With r2SCAN ΔSCF on HSE06 geometries, we obtain for an Al atom (bonded to 4 O at 1.75 to 1.84 Å; 2.2 Å from the defect's centre; 4.1 Å into the amorphous Al2O3 from the interface at the Ga face (0001) of Al0.25Ga0.75N) at an O vacancy (charge +2; 3.6 Å into the amorphous Al2O3 from the interface at the Ga face (0001) of Al0.25Ga0.75N) in a stack of Al2O3 film on the Al0.25Ga0.75N(0001) substrate (remark: atoms' shifts narrowly missed their lab check; one small model of the interface; the glass has partly ordered; includes a wider rearrangement of the stack; the frozen core made Al's shifts 12% off in test molecules; includes this model's interface dipole) a core-level Al 2p binding-energy shift (relative to the mean line inside the Al0.25Ga0.75N without the defect) of 2.62 eV.
With r2SCAN+rVV10, we obtain for the band of the O-H stretch of hydrogen-bonded OH bonded to Hf and Si (one mode per cell) at the reacting site before the step O-HfI3* + H2O → O-HfI2(OH)* + HI (earlier: HfI4 binds at O-H and loses I as HI) on hydroxylated (101) face of α-cristobalite SiO2 with 4.9 OH nm⁻² present as single silanols (1.6 nm² cell) a mean length of the stretching bonds of 0.980 Å, a Cartesian force constant between the bond's two atoms (along the bond) of 41.9 eV/Å² and a hydrogen-bond length from H to O of 2.10 Å.
Calculations on reacted EtOH (split into C2H5O (on Ta) and H (on Ta)) on bare θ-TaN(0001), ending in Ta (coverage 1.12 per nm²) with r2SCAN on r2SCAN+rVV10 geometries (remark: the surface is metastable, as it has a lower form; other products may be lower) yield a work function with the adsorbate of 4.20 eV.
With a mean-field microkinetic model on RPBE//rev-vdW-DF2 (worse than guessing on published processes), we obtain for the PtF6/Zn(C2H5)2 thermal ALD process for Pt on Pt(111) (doses: 10 Pa for 2 s then 100 Pa for 10 s, with 5 s purges) (remark: this model missed its lab check; saturation is unsure, as dense layers rebuild the surface; no growth of Pt, with solid C favoured; that may be false, as this functional puts deposition too far uphill) a net Pt growth per cycle (100 °C) of 0.00 atoms/nm² and a net Pt growth per cycle (200 °C) of 0.00 atoms/nm².
Calculations on a 5-atom Re cluster on Rh(111) (unreacted with the surface) with r2SCAN+rVV10 (remark: this method missed its lab check; the slab's magnetism may be an artefact) yield an energy of the heaped or upright form less the flat-lying form of 0.29 eV.
With optB88-vdW//rev-vdW-DF2, we obtain for the reaction C2H4* → CH2CH* + H* on Hf/N-terminated HfN(100) (remark: the same calculation in rev-vdW-DF2 missed its lab check) an activation barrier from the adsorbed reactant of 0.98 eV and an energy of the transition state relative to the gas-phase reactant of -0.16 eV.
Calculations on the O atom (of those within 4 Å) whose 1s level changes most at an O vacancy (charge +2) in low-density a-InGaZnO4 model with ρ = 5.24 g·cm⁻³ with LAK with a full core hole on r2SCAN geometries (remark: such values missed their lab check; a learned potential made the glass; some sites aren't minima in HSE06; most sites include a lasting rearrangement of the glass) yield a centroid of the O K-edge absorption (over 528 to 548 eV, with 1 eV broadening, calibrated to ZnO's measured peak, mean over the 3 sites where it's bonded to 2 In and 2 Zn) of 538.30 eV, a centroid of the O K-edge absorption (over 528 to 548 eV, with 1 eV broadening, calibrated to ZnO's measured peak, mean over the 5 sites where it's bonded to 1 In, 1 Ga and 1 Zn) of 538.33 eV, a shift of the onset of the O K-edge absorption (relative to the same atom without the defect, mean over 35 sites) of -0.32 eV, a shift of the onset of the O K-edge absorption (relative to the same atom without the defect, lowest of 35 sites) of -2.09 eV, a shift of the onset of the O K-edge absorption (relative to the same atom without the defect, highest of 35 sites) of 0.74 eV and a scatter (1σ) of the shift of the onset of the O K-edge absorption (over 35 sites) of 0.65 eV.
Calculations on rocksalt MgO with 1 B_Mg and 1 Li_Mg per 16 f.u. (lowest arrangement found, stress-free, space group Cm, pseudocubic axes a ≤ b ≤ c, single domain at 0 K and fixed strain) with r2SCAN+rVV10 with PBEsol's Born charges and ε∞ (remark: this method missed its lab check; r2SCAN+rVV10 misses the rise in permittivity seen in real (Be,Mg)O films) yield a mean static permittivity of 9.61, a static permittivity along a of 9.40, a static permittivity along b of 9.40 and a static permittivity along c of 10.0.
Calculations on an In atom (bonded to 5 O; 3.23 Å from the defect) at interstitial H (charge -1; as H on metal; nearest metals Zn at 1.6 Å, Zn at 1.8 Å, Ga at 2.5 Å, Zn at 3.1 Å and In at 3.2 Å) in In-Ga-Zn oxide (amorphous, 1:3:6 metal atomic ratio) with HSE06 on r2SCAN geometries (remark: such values missed their lab check, which had only other elements; a learned potential made the glass; usually not the lowest form at this charge) yield a quadrupole coupling C_Q of ¹¹⁵In of 227 MHz.
Calculations on a nitrogen dangling bond with two Ga neighbours and one Al neighbour plus an added F atom, near the interface of Si3N4 grown on the polar faces of Al0.25Ga0.75N (1.0 Å into the Al0.25Ga0.75N from interface 2, the N face, (000-1), of Al0.25Ga0.75N against Si3N4) with HSE06 hybrid DFT (remark: one site in one model; the passivant doesn't stay bonded at the defect; the defect moves or rebonds away from this site; its depth differs with its charge) yield a net spin moment (charge state 0) of 2 μB, a length of the F atom's shortest bond, to Si (charge state 0) of 1.668 Å, an intrinsic atomic orbital (IAO) charge of the F atom (charge state 0) of -0.55 e and a largest Hirshfeld spin of one atom, on N (charge state 0) of 0.73 μB.
Calculations on the reaction Co(acac)3* → Co(CH3C(O)CHC(CH2)O)(acac)2* + H* on Si-terminated CoSi2(111) precovered with 4.0 CH3 per nm² (1.49 nm² cell, acac: acetylacetonate) with harmonic transition-state theory on RPBE//rev-vdW-DF2 (remark: may be too fast, as any rise to the separated fragments isn't counted; the reactant is unbound in this method, so this means little) yield a log10 of the forward rate constant in s⁻¹ (200 °C) of -8.6, a log10 of the forward rate constant in s⁻¹ (300 °C) of -4.9 and a log10 of the forward rate constant in s⁻¹ (400 °C) of -2.3.
Calculations on the silylation channel of the gas-phase WBr5 + SiHCl3 reaction leading to W(SiCl3)Br4 + HBr with ωB97M-V//ωB97X-D3(BJ) (remark: not checked against measurements; strong spin-orbit coupling is left out) yield a reaction enthalpy at 298 K of 69.6 kJ/mol, a Gibbs energy of reaction at 100 °C and 1 bar of 78.2 kJ/mol, a Gibbs energy of reaction at 200 °C and 1 bar of 81.3 kJ/mol, a Gibbs energy of reaction at 300 °C and 1 bar of 84.5 kJ/mol and a Gibbs energy of reaction at 400 °C and 1 bar of 87.6 kJ/mol.
With DFT (PBEsol), we obtain for the band of the Si-Ge stretch of GeH3 bonded to Si (mixed with the motion of the slab's own bonds; 2 modes per cell) at the reacting site after the step Ge2H6(g) → GeH3* + GeH3* (at the two atoms of one dimer (bare Si and bare Si)) on otherwise H-covered Si0.5Ge0.5(001)-2×1 (2.5 nm² cell) (remark: not checked against measurements; the product may have lower forms) an infrared intensity (per cell, field normal to the surface) of 0.0 km/mol.
Calculations on oxygen-vacancy–nitrogen complex near the interface of an amorphous Al2O3 film on amorphous InGaZnO4 (2.4 Å into the amorphous InGaZnO4 from interface 1) with TASK (remark: one site in one model; a metastable level in HSE06; the glass itself may hold the carrier; the defect moves or rebonds away from this site; includes a wider rearrangement of the stack; its depth differs with its charge; the same calculation in HSE06 missed its lab check) yield a transition level above valence band of amorphous InGaZnO4 (+4/+3) of 1.95 eV.
Calculations on C on P's site in InAl3P4 [P-43m] (an ordered alloy) with HSE06 hybrid DFT (remark: not checked against measurements) yield a highest stable charge of 0.00 e and a lowest stable charge of -1 e.
With r2SCAN meta-GGA, we obtain for an O atom (bonded to 2 In and 1 Ga; 2.93 Å from the defect) at an O vacancy (charge +2; the missing O was bonded to 2 In and 1 Zn; nearest metals Zn at 2.2 Å, In at 2.6 Å, In at 2.6 Å, Zn at 2.9 Å and In at 3.1 Å) in In-Ga-Zn oxide (amorphous, 3:1:2 metal atomic ratio) (remark: such values missed their lab check; a learned potential made the glass) a quadrupole coupling C_Q of ¹⁷O of 4.94 MHz and a field-gradient asymmetry η of 0.54.
With rev-vdW-DF2, we obtain for an ordered monolayer of the phosphonic acid C8H19O3P (R-PO(OH)2 → RPO3* + H2, R = octyl) on clean Al(111) (4.84 molecules per nm², 1 per cell) (remark: the molecules pull a cation off the surface, and may etch it) a number of gauche bonds in the tails of 0 per cell, a mean number of bonds to the surface of 3 per molecule and a mean bond length from the molecule's O to the surface's Al of 1.80 Å.
With RPBE//rev-vdW-DF2, we obtain for the reaction AlH3(N(CH3)3)* → AlH2(N(CH3)3)* + H* on Al/Ir-terminated IrAl(110) precovered with 15.6 Ir per nm² (1.02 nm² cell) (remark: the clean surface's value is doubtful) an energy of the transition state less that on the clean surface, both relative to the gas of -0.26 eV.
With HSE06 hybrid DFT, we obtain for Ba_{Hf} in HZO (HfZrO4) [No. 2] (an ordered alloy, with the pure elements as reservoirs) (remark: a hybrid suits this metal reservoir poorly; not checked against measurements) a formation energy with Fermi level in mid gap of 6.77 eV, a most stable charge with Fermi level in mid gap of -2 e, a formation energy with Fermi level at valence band top (charge 0) of 9.08 eV and a formation energy with Fermi level at valence band top (charge -2) of 12.22 eV.
Calculations on Nb_{Ga} in cubic gallium phosphide (in the growth that favours it most, with chemical potentials relative to the elements of -1.22 eV for Nb and -0.06 eV for Ga) with r2SCAN with HSE06 band edges (remark: the defect may not keep this charge in a larger cell; not checked against measurements) yield a formation energy with Fermi level at valence band top (charge -2) of 7.09 eV and a formation energy with Fermi level at valence band top (charge -3) of 10.06 eV.
With r2SCAN+rVV10, we obtain for a 2-atom Zn cluster on Cu(111) (unreacted with the surface) (remark: this method missed its lab check) an energy of the heaped or upright form less the flat-lying form of 0.91 eV.
Calculations on H interstitial in amorphous In-Zn-O (In:Zn = 2:1) (168-atom sample no. 6) with DD-PBE0 + transition-state theory with r2SCAN prefactors (remark: a learned potential made the glass; the activation energy is too high, to judge by measurements; corrected for the glass's own relaxation) yield a log10 of the defect's diffusivity in cm²/s (charge +1, at 100 °C) of -14.1, a log10 of the defect's diffusivity in cm²/s (charge +1, at 200 °C) of -11.7, a log10 of the defect's diffusivity in cm²/s (charge +1, at 300 °C) of -10.0 and a log10 of the defect's diffusivity in cm²/s (charge +1, at 400 °C) of -8.8.
Calculations on C_{Si}–C_{Si} in 4H-silicon carbide (4H polytype, charge +1, C1 symmetry, local vibrational mode: the 3rd highest of 5, mostly of atoms other than the defect's C and C, in a phonon gap) with r2SCAN meta-GGA yield a share of the mode's kinetic energy (on a C 1.67 Å from the defect's C) of 0.20, a share of the mode's kinetic energy (on a C 1.69 Å from the defect's C) of 0.13, a share of the mode's kinetic energy (on a C 1.68 Å from the defect's C) of 0.08 and a share of the mode's kinetic energy (on the defect's C with the longer distance to its nearest C) of 0.03.
With ωB97M-V//ωB97X-D3(BJ), we obtain for the gas-phase protolysis MoO2Cl2 + PH3 → MoO2(PH2)Cl + HCl a Eckart tunneling factor at the highest transition state (100 °C) of 1.5, a Eckart tunneling factor at the highest transition state (200 °C) of 1.3, a Eckart tunneling factor at the highest transition state (300 °C) of 1.2 and a Eckart tunneling factor at the highest transition state (400 °C) of 1.1.